At the HSE03+SOC level, the (010) surface of CsKZnSn (space group Ama2) (12.3 Å film) (remark: doubtful: the gap is so narrow that the bands may be crossed or inverted) shows a calculated E_g of 0.0 eV.

At the WC level, the O(i)⁰ defect in AsBaCu (space group #198) (simulation box of 24 atoms) shows a calculated largest gap near E_F of 0.491 eV and a calculated energy gap between occupied and unoccupied states of 0.000 eV.

At the r2SCAN+SOC level, La2AuAl6Ge4 (space group R-3m) shows a density of states within about 0.4 eV of the Fermi energy of 0.264 states/eV per atom.

At the WC level, Ba4Cl4Si (space group #12) (remark: doubtful: it includes the strain energy of another functional's geometry) shows an E_f of -1.8 eV atom⁻¹.

At the r2SCAN+D3(BJ) level, the V(F)⁰ defect in FOP (space group #4) (simulation box of 36 atoms) shows a total spin magnetic moment of the cell of 1 μB and a largest single-site spin moment (m_max) of 0.205 μB.

At the r2SCAN meta-GGA level, CoFe2Hf6N6 (space group #69) shows a ρ of 12.63 g cm⁻³, a mean NN distance of 2.062 Å, a cell length a of 4.454 Å, a unit-cell edge length b of 11.76 Å, a c-axis lattice parameter of 13.31 Å and a mean separation ⟨d⟩ between cobalt and its 2 closest neighbors of 1.953 Å.

At the r2SCAN+rVV10 level, the Zr(Y) defect in yttrium tetraboride (space group #127) (1/8 substitution) shows a substitution energy of 1.1 eV.

According to GGA-PBEsol, a (10-10)-oriented surface of InNiY (space group #189) (thickness t = 6.4 Å) has a WF of 3.1 eV.

According to optB88-vdW, Pt2Se6Sn (space group #162) has a m_h* (harmonic average over directions) of 0.347 m_0.

According to r2SCAN meta-GGA, the (11-20) surface of RbCeSe2 (space group R-3m) (4.3 Å film) (remark: doubtful: the cell isn't fully relaxed) has an IP of 3.4 eV.

At the r2SCAN meta-GGA level, AgW4 (space group #87) shows a density of states within about 0.4 eV of the Fermi energy of 0.746 states/eV per atom.

According to r2SCAN+D3(BJ)-ATM, the S(Al)⁰ defect in AlCaCu2S4 (space group #121) (32-atom supercell, elemental reference states) (remark: doubtful: it includes the strain energy of another functional's geometry) has a formation energy of 4.9 eV.

According to rMS-RPBEl, Mg3Y2Cu2 (space group Cmmm) has an E_f of -0.2 eV atom⁻¹.

According to r2SCAN meta-GGA, Co3Ni3Pd (space group #107) has a density of states within about 0.4 eV of the Fermi energy of 0.956 states/eV per atom, a spin polarization P close to the Fermi level of -69.72 % and a largest single-site spin moment (m_max) of 2.071 μB.

At the WC level, a (001)-oriented film of Ag2AlCu3 (≈13-Å-thick layer, indices in the ordered crystal's lattice basis) shows a density of states within about 0.2 eV of the Fermi energy of 0.290 states/eV per atom.

At the HSE06 hybrid DFT level, a (1 1 0)-oriented surface of La4Mg5Y (space group #123) (thickness t = 11.0 Å) (remark: doubtful) shows a density of states within about 0.2 eV of the Fermi energy of 0.910 states/eV per atom.